[r2SCAN+rVV10] ordered GeSe0.5S0.5 (space group Pmc21): E_exf per unit area = 29.9 meV/Å², per-atom exfoliation energy = 124 meV per atom, monolayer ionization potential = 5.25 eV, 1L electron affinity = 3.39 eV
[r2SCAN+rVV10] PdVTe4 (space group Cm): E_exf per unit area = 24.5 meV/Å², per-atom exfoliation energy = 101 meV per atom, single-layer electronic density of states at the Fermi energy = 0.22 per eV per atom, single-layer band overlap = 0.63 eV, electrostatic potential step across the monolayer = 0.11 eV
[r2SCAN+rVV10] Zn2InF8 (space group P-1): E_exf per unit area = 18.1 meV/Å², per-atom exfoliation energy = 53 meV per atom, monolayer ionization potential = 9.71 eV, 1L electron affinity = 9.53 eV
[r2SCAN+rVV10] InGaSeS (space group P-3m1): E_exf per unit area = 15.4 meV/Å², per-atom exfoliation energy = 48 meV per atom, electrostatic potential step across the monolayer = 0.53 eV, layer thickness between outermost atomic planes = 4.97 Å
[r2SCAN+rVV10] LaCoB (space group P4/nmm): E_exf per unit area = 75.6 meV/Å², per-atom exfoliation energy = 161 meV per atom, single-layer electronic density of states at the Fermi energy = 0.69 per eV per atom, work function of the layer = 3.20 eV, net magnetisation M of the isolated layer = 0.48 μB per formula unit
[r2SCAN+rVV10] NbV3Te8 (space group Cm): E_exf per unit area = 20.8 meV/Å², per-atom exfoliation energy = 80 meV per atom, exfoliation energy from a more stable stacking = 21.3 meV/Å², single-layer electronic density of states at the Fermi energy = 0.28 per eV per atom, single-layer band overlap = 0.10 eV
[r2SCAN+rVV10] antimony arsenide (space group C2/m): E_exf per unit area = 29.0 meV/Å², per-atom exfoliation energy = 135 meV per atom, monolayer ionization potential = 4.40 eV
[r2SCAN+rVV10] Ca2P2Se6 (space group R-3): E_exf per unit area = 14.2 meV/Å², per-atom exfoliation energy = 57 meV per atom, monolayer ionization potential = 6.69 eV, 1L electron affinity = 3.88 eV
[r2SCAN+rVV10] TeSe2 (space group R-3m): E_exf per unit area = 20.0 meV/Å², per-atom exfoliation energy = 89 meV per atom, monolayer ionization potential = 5.73 eV
[r2SCAN+rVV10] Ba6Pd2Ga (space group Fmmm): E_exf per unit area = 44.4 meV/Å², per-atom exfoliation energy = 233 meV per atom, single-layer electronic density of states at the Fermi energy = 0.60 per eV per atom, work function of the layer = 2.89 eV, net magnetisation M of the isolated layer = 2.03 μB per formula unit
[r2SCAN+rVV10] CGT (space group R-3): E_exf per unit area = 18.0 meV/Å², per-atom exfoliation energy = 74 meV per atom, monolayer ionization potential = 5.18 eV
[r2SCAN+rVV10] AgPtCl6 (space group C2/c): E_exf per unit area = 13.6 meV/Å², per-atom exfoliation energy = 58 meV per atom, monolayer ionization potential = 7.31 eV, 1L electron affinity = 6.90 eV